crystal	space group	functional	result
platinum scandium fluoride (PtScF₆)	P-1	DFT (r2SCAN)	elastic constant (C45) -2.6 GPa; elastic constant (C46) 6.9 GPa; elastic constant (C56) 21.0 GPa
Y3IrAl3SnGe	P-6	DFT (r2SCAN)	elastic constant (C11) 155 GPa; elastic constant (C12) 49.8 GPa; elastic constant (C13) 63.2 GPa; elastic constant (C33) 200 GPa; elastic constant (C44) 92.3 GPa
intermetallic ZnGa₇Al₄	P-1	DFT (r2SCAN)	elastic constant (C45) 0.6 GPa; elastic constant (C46) 0.7 GPa; elastic constant (C56) 0.1 GPa
cobalt tantalum selenide (CoTa₂Se₆)	P-1	r2SCAN+rVV10	elastic constant (C44) 13.0 GPa; elastic constant (C55) 20.0 GPa; elastic constant (C66) 8.4 GPa; elastic constant (C14) 2.5 GPa; elastic constant (C15) 4.0 GPa; elastic constant (C16) 0.6 GPa
barium calcium indium oxide (BaCa₂In₆O₁₂)	P-6	DFT (r2SCAN)	elastic constant (C11) 233 GPa; elastic constant (C12) 106 GPa; elastic constant (C13) 94.3 GPa; elastic constant (C33) 297 GPa; elastic constant (C44) 59.5 GPa
nickel platinum selenide (NiPt₅Se₁₂)	C2/m	r2SCAN+rVV10	elastic constant (C11) 157 GPa; elastic constant (C12) 55.2 GPa; elastic constant (C13) 22.6 GPa; elastic constant (C22) 158 GPa; elastic constant (C23) 23.6 GPa; elastic constant (C33) 29.8 GPa
Y₆Si₂Te₃S	C2/m	r2SCAN+rVV10	elastic constant (C44) 73.1 GPa; elastic constant (C55) 40.4 GPa; elastic constant (C66) 34.9 GPa; elastic constant (C15) 17.0 GPa; elastic constant (C25) -9.9 GPa; elastic constant (C35) -9.1 GPa
CaPd3Ge2	P6/mmm	DFT (r2SCAN)	elastic constant (C11) 158 GPa; elastic constant (C12) 79.0 GPa; elastic constant (C13) 90.5 GPa; elastic constant (C33) 245 GPa; elastic constant (C44) 48.2 GPa
dysprosium iron phosphide (Dy₂Fe₁₂P₇)	Pm	DFT (r2SCAN)	elastic constant (C46) -4.6 GPa
cadmium manganese bromide (CdMnBr₄)	R-3m	r2SCAN+U+rVV10	elastic constant (C11) 56.2 GPa; elastic constant (C12) 19.4 GPa; elastic constant (C13) 9.8 GPa; elastic constant (C33) 24.7 GPa; elastic constant (C44) 6.0 GPa; elastic constant (C14) -1.8 GPa
lutetium iron boride (LuFe₄B)	P6/mmm	DFT (r2SCAN)	elastic constant (C11) 281 GPa; elastic constant (C12) 94.4 GPa; elastic constant (C13) 96.8 GPa; elastic constant (C33) 315 GPa; elastic constant (C44) 88.8 GPa
Ag6AlF12	R-3	DFT (r2SCAN)	elastic constant (C15) -0.1 GPa
FeSi4As4	P1	DFT (r2SCAN)	elastic constant (C44) 78.7 GPa; elastic constant (C55) 99.4 GPa; elastic constant (C66) 95.6 GPa; elastic constant (C14) -5.4 GPa; elastic constant (C15) 2.7 GPa; elastic constant (C16) 4.7 GPa
cesium silver fluoride (Cs₂AgF₄)	Cmce	DFT (r2SCAN)	elastic constant (C44) 19.7 GPa; elastic constant (C55) 7.4 GPa; elastic constant (C66) 7.4 GPa
orthorhombic Sr₂ScGaO₅	-	DFT (r2SCAN)	elastic constant (C44) 67.6 GPa; elastic constant (C55) 51.5 GPa; elastic constant (C66) 65.2 GPa
VN₂F₄	P2/m	r2SCAN+U+rVV10	elastic constant (C46) 2.7 GPa